DFT results

With optB88-vdW//rev-vdW-DF2, we obtain for the Si(CH₃)₂(N(C(CH₃)(NCH₃))(CH₃))–Ru(0001) adsorption system (remark: the same calculation in rev-vdW-DF2 missed its lab check) a formation energy relative to CH₄(g), NH₃(g), SiH₄(g) and H₂(g) of 1.66 eV.

With HSE06 (relaxed in HSE06), we obtain for Cl interstitial in amorphous InGaZnO₄ (at a site where it rests at charge -1 as a chloride ion, with Cl bonded to Ga at 2.59 Å, Zn at 2.60 Å, In at 2.65 Å, In at 2.86 Å, Fermi level at the conduction band minimum, against ½Cl2) (remark: a learned potential made the glass; not checked against measurements; one site in one model) a defect formation energy E^f[X^q] for q = -1 of 0.42 eV.

With rev-vdW-DF2, we obtain for Rh(CH₃CH(CH₂)CH₃)Cl₂/RhAl(110) (Al/Rh-terminated) (remark: this method missed its lab check) a formation energy w.r.t. Rh(s) + CH₄(g) + HCl(g) + H₂(g) of 0.81 eV.

With HISS, we obtain for N on O's site in amorphous In-Zn oxide (In:Zn = 1:5) (at an O site originally bonded to Zn at 1.98 Å, Zn at 2.01 Å, In at 2.16 Å, In at 2.23 Å, Fermi level at the conduction band minimum, against ½N2 and ½O2) (remark: a learned potential made the glass; not checked against measurements, and a related check on crystals missed; a single hole may be bound too weakly; one site in one model) a defect formation energy E^f[X^q] for q = 0 of 4.87 eV.

Calculations on O-site Cl in amorphous In-Ga mixed oxide ([In]:[Ga] = 1:1) (mean over sites, Fermi level at the conduction band minimum, against ½Cl₂ and ½O₂) with HSE06 (remark: a learned potential made the glass; not checked against measurements; some of its traps are shallow in r2SCAN, and may ionise in a larger cell) yield a defect formation energy E^f[X^q] for q = -1 of 3.67 eV.

With r²SCAN+rVV10//rev-vdW-DF2, we obtain for CCHCCHCO* on Co(0001) (remark: the same calculation in rev-vdW-DF2 missed its lab check; its magnetic state may differ from rev-vdW-DF2's) an energy of formation from CH₄(g), H₂O(g) and H₂(g) of 7.48 eV.

Calculations on CCCH₂O* on Cu(111) with rev-vdW-DF2 (remark: this method missed its lab check) yield an energy of formation from CH₄(g), H₂O(g) and H₂(g) of 5.50 eV.

Calculations on hydrogen interstitial close to the amorphous Hf₀.₅Zr₀.₅O₂/amorphous SiO₂ interface (amorphous Hf₀.₅Zr₀.₅O₂ layer, 0.1 Å away from interface 1, bonded to 1 oxygen when the charge is +1 and to 1 hafnium when it is -1, Fermi level at the top of the valence band of amorphous Hf₀.₅Zr₀.₅O₂, with respect to H₂ molecules) with HSE06 (remark: one site in one model; not checked against measurements) yield an E^f (q = 0) of 2.39 eV.

With rev-vdW-DF2, we obtain for adsorbed SiHCl₂ on Si-terminated TaSi₂(10-12) (remark: this method missed its lab check; some starts fell apart, so it may be short-lived) an energy of formation from HCl(g), SiH₄(g) and H₂(g) of -2.46 eV.

With RPBE//rev-vdW-DF2, we obtain for adsorbed SiHCl₂ on Si-terminated CoSi₂(111) (remark: the same calculation in rev-vdW-DF2 missed its lab check) an energy of formation from HCl(g), SiH₄(g) and H₂(g) of -1.74 eV.

Calculations on the molecular N₂ interstitial defect in amorphous InZnO (In/Zn = 5/1) (relative to N₂ gas with EF at the conduction band minimum, for a void-adjacent site whose q = 0 configuration is molecular N₂ with neither N metal-bound) with DD-PBE0 (remark: a learned potential made the glass; not checked against measurements; without dispersion; one site in one model) yield a defect formation energy E^f[X^q] for q = 0 of 1.59 eV.

Calculations on NH2NH adsorbed on N/Ti-terminated TiN(100) with rev-vdW-DF2 (remark: this method missed its lab check) yield a formation energy relative to NH₃(g) and H₂(g) of 0.95 eV.

Calculations on CH3CHCH adsorbed on Mo(110) with rev-vdW-DF2 (remark: this method missed its lab check; some starts fell apart, so it may be short-lived) yield a formation energy relative to CH₄(g) and H₂(g) of 1.29 eV.

Calculations on SiH₃* on W(110) with optB88-vdW//rev-vdW-DF2 (remark: the same calculation in rev-vdW-DF2 missed its lab check) yield a formation energy relative to SiH₄(g) and H₂(g) of -2.13 eV.

Calculations on hydrogen adatom on silicon-precovered rhodium (111) (9.9 × 10¹⁴ Si atoms/cm²) (supercell area of 1.01 nm²) with r²SCAN+rVV10//rev-vdW-DF2 (remark: the same calculation in rev-vdW-DF2 missed its lab check on clean surfaces; the slab's lower magnetic state isn't used) yield an E_form (ref. H₂(g)) of -0.65 eV and an E_ads − E_ads(clean surface), positive if weaker of -0.02 eV.

Calculations on Cl occupying the oxygen site in amorphous 1:1:4 In-Ga-Zn oxide (O position with first-shell Ga at 1.85, 1.85 Å and Zn at 1.92 Å in the undefected host, EF at the CB minimum, (1/2)Cl₂ and (1/2)O₂ as energy references) with HISS (remark: a learned potential made the glass; not checked against measurements; one site in one model) yield a defect formation energy E^f[X^q] for q = +1 of 2.88 eV.

Calculations on SiH3SiH adsorbed on Si-terminated tetragonal WSi2(112) with RPBE//rev-vdW-DF2 (remark: the same calculation in rev-vdW-DF2 missed its lab check) yield a formation energy relative to SiH₄(g) and H₂(g) of -0.22 eV.

With HSE06, we obtain for F interstitial in 1:1:2 (In:Ga:Zn) amorphous In-Ga-Zn oxide (fluoride site at q = -1, bond lengths F–Zn 2.27 Å, F–In 2.29 and 2.31 Å, Fermi level at the CBM, relative to ½F₂) (remark: a learned potential made the glass; not checked against measurements; one site in one model) a defect formation energy E^f[X^q] for q = -1 of -3.16 eV.

Calculations on Ni(cyclo[CCHCHCHCH]) adsorbed on Ni(111) with optB88-vdW//rev-vdW-DF2 (remark: the same calculation in rev-vdW-DF2 missed its lab check) yield an E_form (ref. Ni(s), CH₄(g), H₂(g)) of 5.80 eV.

With DD-PBE0, we obtain for interstitial Cl in amorphous In-Zn oxide (In:Zn = 1:3) (at a site where it rests at charge -1 as a chloride ion, with Cl bonded to Zn at 2.51 Å, Zn at 2.53 Å, In at 2.71 Å, Zn at 2.75 Å, Fermi level at the conduction band minimum, against ½Cl2) (remark: a learned potential made the glass; not checked against measurements; one site in one model) a defect formation energy E^f[X^q] for q = -1 of -0.68 eV.

Calculations on interstitial F in amorphous In-Ga oxide (In:Ga = 1:5) (at a site where it rests at charge -1 as a fluoride ion, with F bonded to Ga at 1.99 Å, In at 2.20 Å, Fermi level at the conduction band minimum, against ½F2) with HISS (remark: a learned potential made the glass; not checked against measurements; one site in one model) yield a defect formation energy E^f[X^q] for q = -1 of -4.15 eV.

With RPBE//rev-vdW-DF2, we obtain for Ta(NH₃) adsorbed on the N termination of epsilon-TaN(10-11) (remark: the same calculation in rev-vdW-DF2 missed its lab check) a formation energy relative to Ta(s) and NH₃(g) of 0.40 eV.

With optB88-vdW//rev-vdW-DF2, we obtain for AlH2Cp adsorbed on Al/Ir-terminated IrAl(110) (remark: the same calculation in rev-vdW-DF2 missed its lab check; a bond is so stretched that an adsorbate may be little more than its pieces) a formation energy (against AlH2Cp(g)) of -3.70 eV and an E_form (ref. Al(s), CH₄(g), H₂(g)) of 2.70 eV.

Calculations on a-Ga-Zn-O (Ga:Zn = 1:2) containing an F_i defect (fluoride site in the -1 state, F bound to 2 Zn (2.03, 2.16 Å), EF at the CB edge, ref. ½F₂) with DD-PBE0 (remark: a learned potential made the glass; not checked against measurements; one site in one model) yield a defect formation energy E^f[X^q] for q = -1 of -3.75 eV.